Calculated properties

1. YScTi<sub>2</sub>V<sub>2</sub>Ir<sub>4</sub> in C222, #21: HSE06 hybrid DFT volume 18 Å3/atom
2. K<sub>2</sub>HgTiSe<sub>4</sub> in I-42m, #121: DFT-LDA volume 25 Å3/atom